DFT results

Compound; Case; Method; Remark; Result
aqueous-phase Si(GeH₃)₂F-GeH₃; prior to attack on the bond marked by the dash; B3LYP-D4/C-PCM; -; length of the Si–Ge bond to the leaving group 2.396 Å
TS1 structure for attack of HF on Si(GeH₃)F₂-GeH₃ (a molecular model of SiGe) leading to Si–Ge cleavage in water; "3 further explicit waters, etchant at 1 mol/L, associative path; at this point: Si-F forms and H transfer"; B3LYP-D4/C-PCM; -; "length of the Si–Ge bond to the leaving group 2.391 Å; magnitude of the imaginary wavenumber 156 cm-1; silicon–fluorine separation along the forming bond 2.416 Å; bond angle between the attacking and departing groups 79 °"
the second transition state in the aqueous cleavage of the Si-Ge bond of SiH2(OH)-GeH3 (a cluster model of SiGe) by HF; "3 further explicit waters, etchant at 1 mol/L, associative path; at this point: Si-Ge breaks"; B3LYP-D4/C-PCM; -; "length of the Si–Ge bond to the leaving group 3.373 Å; magnitude of the imaginary wavenumber 66 cm-1"
second transition state in the aqueous oxidation of the Si-Ge bond of Si(OSiH3)2(GeH3)-GeH3 (a cluster model of SiGe under its native oxide) by HO2⁻; "3 further explicit waters, etchant at 1 mol/L, multistep oxidation; at this point: Ge-O forms, Si-Ge breaks and O-O breaks"; B3LYP-D4/C-PCM; -; "length of the Si–Ge bond to the leaving group 2.564 Å; magnitude of the imaginary wavenumber 334 cm-1"
TS2 for Si–Ge cleavage in SiH(GeH₃)F-GeH₃ (SiGe cluster model) by F⁻ in water; "3 further explicit waters, etchant at 1 mol/L, associative path; at this point: Si-Ge breaks"; B3LYP-D4/C-PCM; -; "length of the Si–Ge bond to the leaving group 3.476 Å; magnitude of the imaginary wavenumber 33 cm-1"
transition state in the aqueous cleavage of the Si-Ge bond of SiH2(GeH3)-GeH3 (a cluster model of SiGe) by two HF; "3 further explicit waters, etchant at 1 mol/L, its parts already together, direct path with no adduct; at this point: Si-F forms, Si-Ge breaks and 5 H transfers"; B3LYP-D4/C-PCM; -; "length of the Si–Ge bond to the leaving group 3.475 Å; magnitude of the imaginary wavenumber 249 cm-1; silicon–fluorine separation along the forming bond 1.666 Å; bond angle between the attacking and departing groups 167 °"
IM2 (aqueous Si–Ge cleavage by OH⁻, Si(GeH₃)₃-GeH₃ cluster model of SiGe); "3 further explicit waters, etchant at 1 mol/L, associative path; at this point: with the bond broken and a new group on the center"; B3LYP-D4/C-PCM; -; "length of the Si–Ge bond to the leaving group 4.066 Å; Si–O bond distance (new bond) 1.683 Å; entering group–reaction centre–leaving group bond angle 50 °"
the first transition state in the aqueous oxidation of the Si-Ge bond of SiH(GeH3)(SiH3)-GeH3 (a cluster model of SiGe) by HO2⁻; "3 further explicit waters, etchant at 1 mol/L, multistep oxidation; at this point: Si-O forms"; B3LYP-D4/C-PCM; -; "length of the Si–Ge bond to the leaving group 2.393 Å; magnitude of the imaginary wavenumber 81 cm-1; silicon–oxygen separation along the forming bond 2.250 Å; bond angle between the attacking and departing groups 85 °"
second TS of aqueous Si–Ge bond scission by the HF/H₃O⁺ pair in Si(GeH₃)(OH)₂-GeH₃ (a molecular model of SiGe); "3 further explicit waters, etchant at 1 mol/L, its parts already together, associative path; at this point: Si-Ge breaks"; B3LYP-D4/C-PCM; -; "length of the Si–Ge bond to the leaving group 3.304 Å; magnitude of the imaginary wavenumber 63 cm-1"
the second transition state in the aqueous oxidation of the Si-Ge bond of Si(SiH3)2(OH)-GeH3 (a cluster model of SiGe) by peracetic acid; "3 further explicit waters, etchant at 1 mol/L, multistep oxidation; at this point: Ge-O forms, Si-Ge breaks and O-O breaks"; B3LYP-D4/C-PCM; -; "length of the Si–Ge bond to the leaving group 2.486 Å; magnitude of the imaginary wavenumber 285 cm-1"
first intermediate in the aqueous cleavage of the Si-Ge bond of Si(GeH3)(OH)2-GeH3 (a cluster model of SiGe) by HF with H3O⁺; "3 further explicit waters, etchant at 1 mol/L, its parts already together, associative path; at this point: adduct"; B3LYP-D4/C-PCM; -; "length of the Si–Ge bond to the leaving group 2.523 Å; Si–F bond distance (new bond) 1.758 Å; entering group–reaction centre–leaving group bond angle 180 °"
the second intermediate in the aqueous oxidation of the Si-Ge bond of SiH2(OH)-Ge(SiH3)3 (a cluster model of SiGe) by H2O2; "3 further explicit waters, etchant at 1 mol/L, multistep oxidation; at this point: adduct"; B3LYP-D4/C-PCM; -; length of the Si–Ge bond to the leaving group 2.397 Å
second transition state of Si-Ge bond breaking during aqueous etching of SiGe with H₃PO₄ (modeled by the Si(GeH₃)(OH)₂-GeH₃ cluster); "3 further explicit waters, etchant at 1 mol/L, associative path; at this point: Si-Ge breaks"; B3LYP-D4/C-PCM; -; "length of the Si–Ge bond to the leaving group 3.226 Å; magnitude of the imaginary wavenumber 53 cm-1"
the second transition state in the aqueous cleavage of the Si-Ge bond of SiH2(OH)-Ge(GeH3)3 (a cluster model of SiGe) by OH⁻; "3 further explicit waters, etchant at 1 mol/L, associative path; at this point: Si-Ge breaks"; B3LYP-D4/C-PCM; -; "length of the Si–Ge bond to the leaving group 2.581 Å; magnitude of the imaginary wavenumber 95 cm-1"
the first transition state in the aqueous cleavage of the Si-Ge bond of SiH(SiH3)2-GeH3 (a cluster model of SiGe) by OH⁻; "3 further explicit waters, etchant at 1 mol/L, associative path; at this point: Si-O forms"; B3LYP-D4/C-PCM; -; "length of the Si–Ge bond to the leaving group 2.448 Å; magnitude of the imaginary wavenumber 105 cm-1; silicon–oxygen separation along the forming bond 2.387 Å; bond angle between the attacking and departing groups 176 °"
fourth transition state in the aqueous cleavage of the Si-Ge bond of Si(GeH3)(OH)2-GeH3 (a cluster model of SiGe) by H2F3⁻; "3 further explicit waters, etchant at 1 mol/L, associative path; at this point: 5 H transfers"; B3LYP-D4/C-PCM; -; "length of the Si–Ge bond to the leaving group 4.121 Å; magnitude of the imaginary wavenumber 1238 cm-1"
intermediate in the aqueous cleavage of the Si-Ge bond of SiH(GeH3)(OH)-GeH3 (a cluster model of SiGe) by water; "3 further explicit waters, in pure water, direct path with no adduct; at this point: with the bond broken and a new group on the center"; B3LYP-D4/C-PCM; -; length of the Si–Ge bond to the leaving group 4.106 Å
first transition state in the aqueous oxidation of the Si-Ge bond of SiF3-GeH3 (a cluster model of SiGe) by H2O2; "3 further explicit waters, etchant at 1 mol/L, multistep oxidation; at this point: Si-O forms and H transfer"; B3LYP-D4/C-PCM; -; "length of the Si–Ge bond to the leaving group 2.385 Å; magnitude of the imaginary wavenumber 376 cm-1; silicon–oxygen separation along the forming bond 1.956 Å; bond angle between the attacking and departing groups 90 °"
first transition state in the aqueous oxidation of the Si-Ge bond of Si(GeH3)(OH)2-GeH3 (a cluster model of SiGe) by H2O2 with NH3; "3 further explicit waters, etchant at 1 mol/L, its parts already together, multistep oxidation; at this point: Si-O forms and H transfer"; B3LYP-D4/C-PCM; -; "length of the Si–Ge bond to the leaving group 2.394 Å; magnitude of the imaginary wavenumber 782 cm-1; silicon–oxygen separation along the forming bond 2.843 Å; bond angle between the attacking and departing groups 77 °"
the intermediate in the aqueous cleavage of the Si-Ge bond of Si(OSiH3)(GeH3)2-GeH3 (a cluster model of SiGe under its native oxide) by HF; "3 further explicit waters, etchant at 1 mol/L, associative path; at this point: adduct"; B3LYP-D4/C-PCM; -; "length of the Si–Ge bond to the leaving group 2.397 Å; Si–F bond distance (new bond) 1.815 Å; entering group–reaction centre–leaving group bond angle 87 °"
third intermediate in the aqueous cleavage of the Si-Ge bond of Si(GeH3)(OH)2-GeH3 (a cluster model of SiGe) by H2F3⁻; "3 further explicit waters, etchant at 1 mol/L, associative path; at this point: with the bond broken and a new group on the center"; B3LYP-D4/C-PCM; -; "length of the Si–Ge bond to the leaving group 4.270 Å; Si–F bond distance (new bond) 1.627 Å; entering group–reaction centre–leaving group bond angle 145 °"
second intermediate in the aqueous cleavage of the Si-Ge bond of SiH2F-GeH3 (a cluster model of SiGe) by water; "3 further explicit waters, in pure water, associative path; at this point: with the bond broken and a new group on the center"; B3LYP-D4/C-PCM; -; "length of the Si–Ge bond to the leaving group 4.244 Å; Si–O bond distance (new bond) 1.635 Å; entering group–reaction centre–leaving group bond angle 42 °"
second transition state of Si-Ge bond breaking during aqueous etching of SiGe with NH₃ (modeled by the Si(GeH₃)(OH)₂-GeH₃ cluster); "3 further explicit waters, etchant at 1 mol/L, associative path; at this point: Si-Ge breaks"; B3LYP-D4/C-PCM; the vibrations don't confirm a saddle; "length of the Si–Ge bond to the leaving group 3.439 Å; magnitude of the imaginary wavenumber 14 cm-1"
third activated complex of the reaction in which HF splits the silicon–germanium bond of Si(GeH₃)₃-GeH₃ (a cluster mimicking SiGe) in aqueous solution; "3 further explicit waters, etchant at 1 mol/L, associative path; at this point: 2 H transfers"; B3LYP-D4/C-PCM; -; "length of the Si–Ge bond to the leaving group 3.841 Å; magnitude of the imaginary wavenumber 516 cm-1"